DFT results

[DFT (LDA)] gamma-platinum dibismuthide, Pb replacing Bi (site 1 of 3), 16.7% Pb: density of states within about 0.4 eV of the Fermi level = 0.420 states/eV per atom
[DFT-r2SCAN] RuIrO4 (P-421m): density of states within about 0.4 eV of the Fermi level = 0.461 states/eV per atom
[TPSS] C15 CaPt2 (Fd-3m): density of states within about 0.4 eV of the Fermi level = 0.579 states/eV per atom
[PBE+D4] Ga4AsBi3 (Amm2): density of states within about 0.4 eV of the Fermi level = 0.159 states/eV per atom